Task: estimate the r²SCAN result for Hf3GeC2 in P6_3/mmc.
Answer: density of states at the Fermi energy including spin-orbit interaction 0.25 per eV per atom

Q: What does r²SCAN give for IrCoFe6 in P4/mmm?
A: The density of states at the Fermi energy including spin-orbit interaction is 0.32 per eV per atom and the cohesion energy calculated with SO coupling is 4.97 eV atom⁻¹.

Q: What does r²SCAN give for Hf2NbTe in P4/mmm?
A: The density of states at the Fermi energy including spin-orbit interaction is 0.65 per eV per atom.

Task: estimate the r²SCAN result for SnHf5Ge2 in I4/mcm.
Answer: density of states at the Fermi energy including spin-orbit interaction 0.83 per eV per atom

Task: estimate the r²SCAN result for Ag6TaF12 in R-3.
Answer: density of states at the Fermi energy including spin-orbit interaction 0.34 per eV per atom

Task: estimate the r²SCAN result for Ba2Au5Zn5 in Amm2.
Answer: density of states at the Fermi energy including spin-orbit interaction 0.40 per eV per atom

Task: estimate the r²SCAN result for Sn3Rh2La2 in C2/m.
Answer: density of states at the Fermi energy including spin-orbit interaction 0.62 per eV per atom

Q: What does r²SCAN give for RuPt3 in P4/mmm?
A: The density of states at the Fermi energy including spin-orbit interaction is 1.19 per eV per atom and the cohesion energy calculated with SO coupling is 5.40 eV atom⁻¹.